Computed values

Formula & Space group & Case & Functional & Remark & Result \\
\hline
CuPt-ordered GaInSb2 & - & under uniaxial strain of -2% in the [11-20] direction & DFT (PBEsol) & - & energy relative to the unstrained structure 2.536 meV atom⁻¹; uniaxial stress σ (positive in tension) -1.315 GPa \\
Br3Cl3Cs2Pb2 & P-4m2, tetragonal & biaxially strained by +3% in the (001) plane, cell otherwise fixed & DFT (PBE) & - & mean nearest-neighbour distance 3.206 Å; shortest Cl nearest-neighbour distance 2.841 Å; largest Cl–ligand distance in the first coordination shell 3.027 Å \\
AlIn2N6Sc3 & C2/m, monoclinic & - & DFT (PBE) & - & computed minimum vertical band gap 0.938 eV \\
CN7Ta8 & Pm, monoclinic & - & DFT (PBEsol) & - & E_form -0.81 eV per atom \\
Ba2CoVO6 & P-3m1 & - & r2SCAN meta-GGA & - & total magnetic moment per atom 0.00 μ_B/atom \\
CeC3O6H3 & R3m & +2% biaxial strain in the (0001) plane, other dimensions held & r2SCAN meta-GGA & - & total magnetic moment per atom 0.08 μ_B/atom \\
CdMgO6Zn4 & P2/m, monoclinic & biaxially strained by +1.6% in the (001) plane, cell otherwise fixed & MACE-MPA-0 (machine-learned potential) & - & energy relative to the unstrained structure 6.016 meV atom⁻¹; average in-plane normal stress (+ tensile, − compressive) 5.372 GPa \\
PdCoSi & P-62m & - & PET-OMat-S (machine-learned potential) & without LO-TO splitting & highest Γ-point phonon frequency 393 cm-1 \\